DFT results

the gas-phase dissociation MgCp(NHtBu)⁺ → Mg(NHtBu)⁺ (rearranged) + Cp | ωB97M-V//ωB97X-D3(BJ) (remark: not checked against measurements) | dissociation energy at 0 K 2.99 eV
(Sr, Ta):HfO2, antipolar orthorhombic Pbca, Sr/(all cations) = 3.12%, Ta/(all cations) = 6.25%, cell and ions relaxed to zero stress, single Hf29Ta2SrO64 SQS cell | r2SCAN meta-GGA (remark: not checked against measurements) | total energy difference with respect to the polar Pca2_1 polymorph -15.9 meV per formula unit
α-cristobalite SiO2(101) with a single-silanol surface concentration of 4.9 × 10¹⁴ cm⁻², reaction O-GaEt2* + N2H4 → O-GaEt(NHNH2)* + C2H6 (co-reactant's ligand exchange; following O-H* + GaEt3 → O-GaEt2* + C2H6; the grafted Ga is bonded to one O and one OH of the surface), lateral cell size 1.63 nm² | r2SCAN+rVV10 (remark: includes a rearrangement of the surface) | ZPE(adsorbed pre-reaction complex) − ZPE(separated reactants) 0.06 eV
bare iridium (111) substrate, band of the symmetric C-H stretch of CH3 bonded to Pt (3 modes per cell) at the reacting site after the step Pt(MeCp)Me3 → C9H15Pt* + H* (Pt(MeCp)Me3 dissociates at a C-H bond of the ring's methyl), A_cell = 1.0 nm² | r2SCAN+rVV10 (remark: such values missed their lab check in r2SCAN+rVV10; the product may have lower forms) | harmonic vibrational frequency of the band's lowest mode 2999 cm^-1 | ω_harm (highest mode of the band) 3018 cm^-1